- NbMo₅IrPt (Pmm2, orthorhombic): PBE electronic density of states near the Fermi level (within about 0.2 eV) 1.223 states/eV per atom